{"compound": "Ca4Ga7AlO16", "space_group": "Pmn2_1, no. 31", "method": "hybrid DFT (HSE06)", "calculated band gap including spin-orbit coupling [eV]": 5.27}
{"compound": "Ca5La6PdGa18O6S36", "space_group": "P1, no. 1", "method": "hybrid DFT (HSE06)", "calculated band gap including spin-orbit coupling [eV]": 2.29, "mass per unit volume [g/cm3]": 3.81, "E_hull (compound itself excluded from the hull) [meV per atom]": 22}
{"compound": "Li11AgZr4Nb4Te8O48", "space_group": "P1", "method": "r²SCANh", "calculated band gap including spin-orbit coupling [eV]": 2.90}
{"compound": "Li2TlCa4InO8", "space_group": "I4mm, no. 107", "method": "hybrid DFT (HSE06)", "calculated band gap including spin-orbit coupling [eV]": 1.01}
{"compound": "In2Ga7AlAs10", "space_group": "P1, no. 1", "method": "hybrid DFT (HSE06)", "calculated band gap including spin-orbit coupling [eV]": 1.22}
{"compound": "AgMg6ScS8", "space_group": "Fm-3m, no. 225", "method": "hybrid DFT (HSE06)", "calculated band gap including spin-orbit coupling [eV]": 3.08}
{"compound": "Mg31Zn8RuO40", "space_group": "Cmmm", "method": "hybrid DFT (HSE06)", "calculated band gap including spin-orbit coupling [eV]": 2.59}
{"compound": "Ag32Cu15Ge2O4(PO4)15", "space_group": "P1, no. 1", "method": "hybrid DFT (HSE06)", "calculated band gap including spin-orbit coupling [eV]": 0.88}
{"compound": "Mg8InTe6Se3", "space_group": "P1, no. 1", "method": "HSEsol", "calculated band gap including spin-orbit coupling [eV]": 1.30, "E_hull (compound itself excluded from the hull) [meV per atom]": 67}
{"compound": "Cs5TlTa5VF36", "space_group": "P-1, no. 2", "method": "DFT (r2SCAN)", "calculated band gap including spin-orbit coupling [eV]": 2.95}
{"compound": "Hf15OsO32", "space_group": "P1, no. 1", "method": "hybrid DFT (HSE06)", "calculated band gap including spin-orbit coupling [eV]": 2.84}
{"compound": "La4Mg3W3O18", "space_group": "C2, no. 5", "method": "hybrid DFT (HSE06)", "calculated band gap including spin-orbit coupling [eV]": 4.31, "mass per unit volume [g/cm3]": 6.68, "E_hull (compound itself excluded from the hull) [meV per atom]": 8}
{"compound": "Ba6HfSn5O18", "space_group": "P-3m1, no. 164", "method": "hybrid DFT (HSE06)", "calculated band gap including spin-orbit coupling [eV]": 3.20, "mass per unit volume [g/cm3]": 7.40, "E_hull (compound itself excluded from the hull) [meV per atom]": 0}
{"compound": "Mg4HfSn4GeF30", "space_group": "P1, no. 1", "method": "hybrid DFT (HSE06)", "calculated band gap including spin-orbit coupling [eV]": 4.95}
{"compound": "K40Cu7AsO16Se8", "space_group": "Fmm2", "method": "HSEsol", "calculated band gap including spin-orbit coupling [eV]": 1.35, "mass per unit volume [g/cm3]": 2.59, "E_hull (compound itself excluded from the hull) [meV per atom]": 17}
{"compound": "Hf11TiN16", "space_group": "P-4, no. 81", "method": "r²SCANh", "calculated band gap including spin-orbit coupling [eV]": 1.65, "mass per unit volume [g/cm3]": 12.45, "E_hull (compound itself excluded from the hull) [meV per atom]": 109}